* monoclinic hafnium(IV) oxide, Fe at an interstitial site, charge -1, spin 1/2, about C1 symmetry, nucleus: Hf with 7 O at 2.08 to 2.28 Å and 1 Fe at 2.74 Å, 2.74 Å from the atom with the most spin: PBEsol on HSE06 geometries (remark: hardly checked against measurements for such a metal; the orbital term is left out, and may be large; the isotropic part lacks core polarization) isotropic ¹⁷⁷Hf hyperfine coupling a -5.10 MHz, axial ¹⁷⁷Hf hyperfine coupling b (A∥ = a + 2b) -1.32 MHz